DFT results

r²SCAN predicts that Mg$_{3}$Cu$_{2}$Ga in Fd-3m has an imaginary part of the interband dielectric function at 0.5 eV of 95, an imaginary part of the interband dielectric function at 0.75 eV of 118, an imaginary part of the interband dielectric function at 1 eV of 70, an imaginary part of the interband dielectric function at 1.25 eV of 61, an imaginary part of the interband dielectric function at 1.5 eV of 55 and an imaginary part of the interband dielectric function at 2 eV of 26. r²SCAN predicts that Ba$_{2}$RhZrO$_{6}$ in Fm-3m has an imaginary part of the interband dielectric function at 3 eV of 0.81 and an imaginary part of the interband dielectric function at 5 eV of 7.7. r²SCAN predicts that Zr$_{4}$Pt$_{2}$O in I4/mmm has an imaginary part of the interband dielectric function at 0.5 eV of 35, an imaginary part of the interband dielectric function at 0.75 eV of 28, an imaginary part of the interband dielectric function at 1 eV of 44, an imaginary part of the interband dielectric function at 1.25 eV of 34, an imaginary part of the interband dielectric function at 1.5 eV of 27 and an imaginary part of the interband dielectric function at 2 eV of 18. r²SCAN gives Ba2Au2In3 in C2/m an imaginary part of the interband dielectric function at 0.5 eV of 71, an imaginary part of the interband dielectric function at 0.75 eV of 47, an imaginary part of the interband dielectric function at 1 eV of 40, an imaginary part of the interband dielectric function at 1.25 eV of 34, an imaginary part of the interband dielectric function at 1.5 eV of 24 and an imaginary part of the interband dielectric function at 2 eV of 16. r²SCAN gives Zr$_{3}$NiCuAuAl$_{3}$ in P-6 an imaginary part of the interband dielectric function at 3 eV of 13 and an imaginary part of the interband dielectric function at 5 eV of 8.7. r²SCAN+rVV10 predicts that La$_{5}$Se$_{7}$ in C2/m has an imaginary part of the interband dielectric function at 3 eV of 2.2 and an imaginary part of the interband dielectric function at 5 eV of 8.7. r²SCAN gives Pd$_{5}$AgAu$_{2}$ in Pbam an imaginary part of the interband dielectric function at 3 eV of 10 and an imaginary part of the interband dielectric function at 5 eV of 4.8. r²SCAN gives BaScZn$_{2}$ in P4/mmm an imaginary part of the interband dielectric function at 3 eV of 8.6 and an imaginary part of the interband dielectric function at 5 eV of 5.0. r²SCAN predicts that Hf$_{2}$AuC in R-3m has an imaginary part of the interband dielectric function at 0.5 eV of 28, an imaginary part of the interband dielectric function at 0.75 eV of 28, an imaginary part of the interband dielectric function at 1 eV of 29, an imaginary part of the interband dielectric function at 1.25 eV of 40, an imaginary part of the interband dielectric function at 1.5 eV of 27 and an imaginary part of the interband dielectric function at 2 eV of 13. r²SCAN predicts that NiIr$_{2}$ in Immm has an imaginary part of the interband dielectric function at 0.5 eV of 165, an imaginary part of the interband dielectric function at 0.75 eV of 120, an imaginary part of the interband dielectric function at 1 eV of 94, an imaginary part of the interband dielectric function at 1.25 eV of 67, an imaginary part of the interband dielectric function at 1.5 eV of 54 and an imaginary part of the interband dielectric function at 2 eV of 39. r²SCAN gives HfIrAl2 in Cmcm an imaginary part of the interband dielectric function at 0.5 eV of 30, an imaginary part of the interband dielectric function at 0.75 eV of 27, an imaginary part of the interband dielectric function at 1 eV of 29, an imaginary part of the interband dielectric function at 1.25 eV of 33, an imaginary part of the interband dielectric function at 1.5 eV of 30 and an imaginary part of the interband dielectric function at 2 eV of 19. r²SCAN predicts that ZrNiAs in P6$_{3}$/mmc has an imaginary part of the interband dielectric function at 0.5 eV of 40, an imaginary part of the interband dielectric function at 0.75 eV of 57, an imaginary part of the interband dielectric function at 1 eV of 36, an imaginary part of the interband dielectric function at 1.25 eV of 26, an imaginary part of the interband dielectric function at 1.5 eV of 20 and an imaginary part of the interband dielectric function at 2 eV of 23. r²SCAN gives CaGa$_{2}$Bi in P4/mmm an imaginary part of the interband dielectric function at 3 eV of 8.5 and an imaginary part of the interband dielectric function at 5 eV of 5.2. r²SCAN predicts that La$_{6}$IrPd$_{5}$ in Immm has an imaginary part of the interband dielectric function at 3 eV of 10 and an imaginary part of the interband dielectric function at 5 eV of 11. r²SCAN+rVV10 gives thorium diantimonide in P4/nmm an imaginary part of the interband dielectric function at 3 eV of 19 and an imaginary part of the interband dielectric function at 5 eV of 11. r²SCAN gives BaZn$_{3}$Al$_{4}$ in P4/mmm an imaginary part of the interband dielectric function at 3 eV of 20 and an imaginary part of the interband dielectric function at 5 eV of 3.4.